DFT results

When TaC (Fm-3m) is measured, the work function is 3.8 eV. r2SCAN predicts that the (118) surface plane of TaC (space group I4/mmm, tetragonal) has a workfunction of 3.61 eV.

r2SCAN gives the (111) surface plane of Cu₅NiGe₂ (space group P4/mmm, tetragonal) (no spin) a workfunction of 4.67 eV.